First-principles data

compound & case & functional & remark & result \\
\hline
unsupported 8-cation-layer Hf0.5Zr0.5O2 (100) slab cleaved from the tetragonal P42/nmc phase & layered order with alternate Hf and Zr planes, 3.6 × 3.6 × 5.2 Å reference cell for indices, 1×2 in-plane repeat, no surface passivation & r2SCAN+rVV10 & not checked against measurements; the film left that phase as it relaxed, and what it became depends on the search & slab energy in excess of the bulk crystal divided by the total area of both surfaces 1.605 J m⁻²; ΔE vs. bulk monoclinic (P21/c) 559.2 meV per cation; absolute value of the vacuum-level discontinuity across the film 0.00 eV \\
unsupported 6-cation-layer HfO2 (001) slab cleaved from the tetragonal P42/nmc phase & 1 adsorbed HF per face per 25 Å² surface unit cell, indices based on a 3.6 × 3.6 × 5.2 Å unit cell & HSE06 on r2SCAN+rVV10 geometries & not checked against measurements; the film left that phase as it relaxed, and what it became depends on the search & surface excess energy per unit area relative to the parent crystal and gaseous HF at 0 K, averaged over both sides -0.316 J m⁻²; excess energy over the bulk monoclinic (P21/c) polymorph and free HF molecules at 0 K 71.3 meV per cation; adsorption energy per HF relative to the bare film (negative if favorable) -2.609 eV \\